Computed values

With r2SCAN+rVV10, we obtain for C2H4 on clean Ni(111) (coverage 1.20 per nm², intact) (remark: this method missed its lab check) an Ead (negative values indicate attraction to the surface) of -1.29 eV.